First-principles data

crystal	case	theory	remark	electron affinity (EA) [eV]
CaGeBr5Cl	sheet	HSE06@PBE	-	5.1
InGaSSe	sheet, +3% biaxial strain in its plane	r2SCAN+D4	-	4.7
WSe2	sheet, on the lattice of WS2	DFT (PBEsol)	-	3.6
zirconium chloronitride	two-dimensional structure, uniaxial strain εyy = +0.75%, y in-plane and ⊥ shortest lattice vector	PBE0@PBE	-	3.9
zinc(II) chloride	two-dimensional structure, strained -1% along both in-plane axes	HSE06@PBE	-	2.9
dithallium oxide	two-dimensional structure, strained +3% along both in-plane axes	HSE06@PBE	-	3.6
platinum disulphide	two-dimensional structure	DFT (PBE)	-	4.6
SnSSe	sheet	HSEsol	doubtful	5.2
ordered W0.5Mo0.5S2	two-dimensional structure, -2% uniaxial strain along the shortest lattice vector	revPBE	-	3.8
Bi3SbSe6	sheet	DFT (PBEsol)	-	5.1
diantimony trisulfide	two-dimensional structure	HSE06@PBE	-	4.2
GeAsSe	two-dimensional structure, uniaxial strain εyy = +2%, y in-plane and ⊥ shortest lattice vector	DFT (PBEsol)	-	4.0
Ge2NCl	two-dimensional structure, strained +2% along both in-plane axes	DFT (PBE)	-	4.0
TiSn2S3Se3	two-dimensional structure, +0.5% uniaxial strain along the shortest lattice vector	SCAN	doubtful	6.1
NiSbS3	two-dimensional structure	DFT (PBE)	-	4.8
Ge4SSeTe2	two-dimensional structure, strained +3.2% along both in-plane axes	vdW-DF-cx	-	3.9